First-principles data

According to r²SCAN, TaNbCo2Si2 [#115] has an average electron effective mass of 0.25 m_e.